Computed values

N12 predicts that a (101) film of NbRh (about 11 Å thick) has a density of electronic states g(E) within roughly 0.2 eV on either side of the Fermi level of 0.759 states/eV per atom.
r²SCAN+rVV10 gives S3SeSn4 (space group #8) a threshold energy for strong absorption (10 per micrometer) of 1.589 eV, a reflectance at 589 nm of 47.50 %, an optical constant n at 589 nm of 4.693, an imaginary refractive index (589 nm) of 1.829, an optical constant n at 193 nm of 1.233 and an imaginary refractive index (193 nm) of 2.178.